{"compound": "epsilon-FeSi-type NiSi", "method": "LDA", "remark": "doubtful: the average over energy may be far from the value at the Fermi level itself, and can even change the other way", "density of states within about 0.2 eV of the Fermi energy [states/eV per atom]": 0.340}
{"compound": "Co2NiSi6", "space_group": "Immm, No. 71", "method": "optB88-vdW", "density of states within about 0.2 eV of the Fermi energy [states/eV per atom]": 0.251}
{"compound": "Ni3Si", "space_group": "Pm-3m, No. 221", "system": "at 10 GPa", "method": "r2SCAN", "remark": "doubtful", "density of states within about 0.2 eV of the Fermi energy [states/eV per atom]": 0.440}
{"compound": "CrSbS3", "system": "two-dimensional crystal", "method": "PBEsol", "density of states within about 0.2 eV of the Fermi energy [states/eV per atom]": 0.436, "spin polarization near EF [%]": 87.39, "largest single-site spin moment (m_max) [Bohr magnetons]": 2.712}
{"compound": "CdSiSeTe2", "space_group": "R3m, No. 160", "system": "-1.2% biaxial strain in the (0001) plane", "method": "PBE+rVV10L", "remark": "doubtful: the k-mesh, or the interpolation on it, may be too coarse", "density of states within about 0.2 eV of the Fermi energy [states/eV per atom]": 0.442}
{"compound": "AlCu", "space_group": "R-3m", "method": "LAK", "density of states within about 0.2 eV of the Fermi energy [states/eV per atom]": 0.317, "average Fermi velocity [10⁵ m/s]": 8.778}
{"compound": "zinc-blende GaBi", "space_group": "F-43m", "system": "+1.6% uniaxial strain along [001], other dimensions held", "method": "PBEsol+D3(BJ)", "remark": "doubtful: the k-mesh, or the interpolation on it, may be too coarse", "density of states within about 0.2 eV of the Fermi energy [states/eV per atom]": 0.091}
{"compound": "rock-salt VC", "space_group": "Fm-3m", "method": "rSCAN", "density of states within about 0.2 eV of the Fermi energy [states/eV per atom]": 0.541, "average Fermi velocity [10⁵ m/s]": 4.869}
{"compound": "Pd", "method": "PBE+SOC", "density of states within about 0.2 eV of the Fermi energy [states/eV per atom]": 2.121, "average Fermi velocity [10⁵ m/s]": 2.812}
{"compound": "Zr3P2S3", "space_group": "P-62m, No. 189", "system": "-1.5% uniaxial strain along [0001]", "method": "PBE", "density of states within about 0.2 eV of the Fermi energy [states/eV per atom]": 0.187, "E_strained − E_unstrained [meV/atom]": 1.867, "axial stress under uniaxial loading (tensile positive) [GPa]": -1.933}
{"compound": "NbMoS4", "space_group": "R3m, No. 160", "method": "GFN1-xTB (tight binding)", "density of states within about 0.2 eV of the Fermi energy [states/eV per atom]": 0.746}
{"compound": "S", "space_group": "C2/m, No. 12", "method": "PW91", "density of states within about 0.2 eV of the Fermi energy [states/eV per atom]": 0.284, "average Fermi velocity [10⁵ m/s]": 5.435}